r²SCAN+D3(BJ) run on CsRbAgSb (P2₁/m), Ra_Rb, substituted fraction x = 1/8 (remark: doubtful) finished: cell spin magnetic moment = 0.137 μB, largest single-site spin moment (m_max) = 0.012 μB
DFT-r2SCAN run on Mg₃MnN₃ (Cmcm), P_N (6-fold site), substituted fraction x = 1/12 finished: cell spin magnetic moment = 0.000 μB, largest single-site spin moment (m_max) = 1.751 μB
r²SCAN+D3(BJ)-ATM run on Dion–Jacobson layered perovskite CsSr₂Nb₃O₁₀, Mo_Nb (6-fold site), substituted fraction x = 1/6 (remark: doubtful) finished: cell spin magnetic moment = 0.375 μB, largest single-site spin moment (m_max) = 0.135 μB
r²SCAN+rVV10 run on chalcopyrite-type ZnGeP₂, Rh_Ge, substituted fraction x = 1/10 finished: cell spin magnetic moment = 0.935 μB, largest single-site spin moment (m_max) = 0.314 μB
DFT-PBEsol run on TiTa₃RuCo₇ (R3m), Cu_Ru, substituted fraction x = 1/4 (remark: doubtful) finished: cell spin magnetic moment = 3.999 μB
DFT-r2SCAN run on Rb₂NaScBr₆ (I4/m), Te_Br (2-fold site), substituted fraction x = 1/30 finished: cell spin magnetic moment = 1 μB, largest single-site spin moment (m_max) = 0.531 μB
PBEsol+SOC run on AcIrH₆ (R3̄m), Ce_Ac, substituted fraction x = 1/4 finished: cell spin magnetic moment = 0.961 μB, largest single-site spin moment (m_max) = 0.911 μB, maximum on-site orbital magnetic moment (absolute value) = 0.647 μB
HISS run on Fe₃O₄ (Amm2), Ca_Fe (site 1 of 2), substituted fraction x = 1/18 finished: cell spin magnetic moment = 4 μB, largest single-site spin moment (m_max) = 4.187 μB